First-principles data

formula; case; functional; remark; O 1s binding energy shift in the initial-state approximation, relative to the O mean in the pristine film [eV]; change in the atom's initial-state O 1s binding energy on introducing the defect [eV]
amorphous InGaZnO4 of low density (4.75 g/cm³); "O atom (bonded to 2 In, 1 Ga and 1 Zn; 2.65 Å from the defect) at an O vacancy holding two H (charge +2; as one H on metal and a hydroxyl; the missing O was bonded to 1 Ga and 2 Zn; nearest metals Ga at 1.8 Å, Zn at 2.5 Å, Zn at 2.8 Å, In at 3.1 Å and Ga at 3.7 Å)"; r2SCAN meta-GGA; "not checked against measurements; a learned potential made the glass; without the cell's charged background, about 0.2 eV higher per unit of positive charge; with the core hole its sign may differ"; 0.63; 0.26